Computed values

Q: What does r2SCAN give for an O atom (bonded to 4 In; 3.51 Å from the defect) at interstitial H (charge -1; as a hydroxyl; nearest metals In at 2.5 Å, In at 2.6 Å, In at 2.7 Å, In at 2.7 Å and In at 3.0 Å) in amorphous InGaZnO_x (In/Ga/Zn molar ratio 10/1/1) (remark: such values missed their lab check; a learned potential made the glass; it may ionize in a larger cell; metals trap two of the electrons, and in HSE06 such forms are almost never as stable as charge +1; includes a lasting rearrangement of the glass)?
A: The C_Q (e²qQ/h) of ¹⁷O is -3.05 MHz and the EFG tensor asymmetry is 0.34.

Q: What does LAK on r2SCAN geometries give for an O atom (bonded to 2 In and 1 Zn; 2.89 Å from the defect) at an O vacancy (charge 0; the missing O was bonded to 1 In, 1 Ga and 1 Zn; nearest metals Ga at 1.6 Å, In at 1.6 Å, Zn at 2.0 Å, In at 3.3 Å and Zn at 3.4 Å) in amorphous In-Ga-Zn oxide (In:Ga:Zn = 2:1:2) (remark: such values missed their lab check; a learned potential made the glass)?
A: The C_Q (e²qQ/h) of ¹⁷O is 5.13 MHz.